When pyrite-type NiAs2 (Pa-3) is calculated with r2SCAN meta-GGA, the density is 7.29 g/cm³, the energy above competing phases is 18 meV/atom, the cohesive energy is 3.73 eV/atom and the states at Fermi level is 0.22 per eV per atom. Experiment gives it a density of 7.24 g/cm³ (pyrite, 298 K). When Fe2CrO3F3 (P-1) is calculated with BEEF-vdW, the density is 4.18 g/cm³. When Li2CuBN2 (P42/mnm) is calculated with r2SCAN meta-GGA, the density is 3.32 g/cm³, the energy above competing phases is 141 meV/atom and the cohesive energy is 4.46 eV/atom. We ran DFT (PBE) on Ti2MoIr3Ga3 (P63/mcm) and found that its net moment is 0.00 μB per atom.